Sn2GeSSe5 in P1, neutral Se-on-Ge antisite, 36-atom cell, from the pure elements; DFT-LDA; energy of formation: 0.7 eV
Al2AsP in P-4m2, neutral Li interstitial, 64-atom cell, from the pure elements; DFT-LDA; energy of formation: 0.0 eV
MoSeTe in P-6m2, neutral molybdenum vacancy (VMo) (next to 6 Se), 24-atom host supercell, chemical potentials taken from the elemental phases; rev-vdW-DF2; energy of formation: 5.0 eV
GaTa4Se8 in F-43m, neutral Ta interstitial, 26-atom cell, from the pure elements; GGA-PBEsol; energy of formation: 2.1 eV
Hf3GeO8 in P-43m, neutral oxygen vacancy (VO) (4-fold site), 24-atom host supercell, chemical potentials taken from the elemental phases; MACE-MPA-0 (machine-learned potential); energy of formation: 4.5 eV
ordered GaTe0.375Se0.375S0.25 in Pm, neutral sulfur vacancy (VS) (site 1 of 2), 32-atom host supercell, chemical potentials taken from the elemental phases; PBE+D3(BJ); energy of formation: 3.2 eV
YGe2NbO8 in I-4, neutral germanium vacancy (VGe) (site 2 of 2), 24-atom host supercell, chemical potentials taken from the elemental phases; vdW-DF-cx (remark: doubtful: it includes the strain energy of another functional's geometry); energy of formation: 10.1 eV
Bi3Sb3Se4S2 in P3m1, neutral antimony vacancy (VSb) (site 3 of 3), 36-atom host supercell, chemical potentials taken from the elemental phases; PET-OMat-S (machine-learned potential) (remark: doubtful: it includes the strain energy of another functional's geometry); energy of formation: 0.5 eV